Simulation summary

r2SCAN predicts that a neutral As vacancy in CaZn2As2 (space group P-3m1) (As-rich) has a formation energy E_f of 3.43 eV.

r2SCAN predicts that a neutral vacancy on the P sublattice (V(P)) in monoclinic Al2 Ga1 P3 (space group Cc) (site 4a at 0.37 0.42 0.13, P-rich) has a formation energy E_f of 4.33 eV.

r2SCAN gives a neutral vacancy on the Zn sublattice (V(Zn)) in tetragonal Sc1 Sn1 Zn2 (space group P4/mmm) (Zn-rich) a formation energy E_f of 0.79 eV.

r2SCAN predicts that a neutral vacancy on the Ge sublattice (V(Ge)) in tetragonal Cd2 Ge1 P4 Sn1 (space group I-4) (Ge-rich) (remark: ends as P on Ge's site beside a vacancy of P) has a formation energy E_f of 1.63 eV.

r2SCAN gives a neutral vacancy on the O sublattice (V(O)) in tetragonal PTO (space group P4mm) (site 2c at 0.5 0 0.35, O-rich) a formation energy E_f of 5.28 eV.

r2SCAN predicts that a neutral vacancy on the Cu sublattice (V(Cu)) in triclinic Cu1 La1 O8 W2 (space group P-1) (Cu-rich) has a formation energy E_f of -0.29 eV.

r2SCAN+rVV10 gives a neutral vacancy on the Si sublattice (V(Si)) in chalcopyrite ZnSiSb2 (Si-rich) (remark: ends as Sb on Si's site beside a vacancy of Sb) a formation energy E_f of 1.77 eV.

r2SCAN gives a neutral vacancy on the Ni sublattice (V(Ni)) in tetragonal Ni2 Sc2 Sn1 (space group P4/mbm) (Ni-rich) a formation energy E_f of 0.69 eV.

r2SCAN predicts that a neutral F vacancy in KNOF2 (space group Pnma) (F-rich) has a formation energy E_f of 2.85 eV.

r2SCAN predicts that a neutral vacancy on the Y sublattice (V(Y)) in orthorhombic Cu2 Y1 (space group Imma) (Y-rich) has a formation energy E_f of 3.00 eV.

r2SCAN+rVV10 gives a neutral vacancy on the Ga sublattice (V(Ga)) in beta-gallium(II) sulfide (space group P63/mmc) (Ga-rich) a formation energy E_f of 3.39 eV.

r2SCAN+U gives a neutral vacancy on the Mg sublattice (v(Mg)) in orthorhombic Mg2 O3 V1 (space group Immm) (Mg-rich) a formation energy E_f of 2.99 eV.

r2SCAN gives a neutral La vacancy in La2Ru3Ge5 (space group Ibam) (La-rich) a formation energy E_f of 4.61 eV.

r2SCAN predicts that a neutral vacancy on the O sublattice (V(O)) in orthorhombic indium(III) phosphate (space group Pnma) (site 8d at 0.13 0.06 0.35, O-rich) has a formation energy E_f of 4.16 eV.

r2SCAN gives a neutral vacancy on the Ge sublattice (V(Ge)) in tetragonal tungsten digermanide (space group I4/mmm) (Ge-rich) a formation energy E_f of 0.94 eV.

r2SCAN+U gives a neutral vacancy on the O sublattice (V(O)) in double perovskite Sr2CrSbO6 (space group C2/m) (site 4i at 0.25 0 0.2, O-rich) a formation energy E_f of 4.45 eV.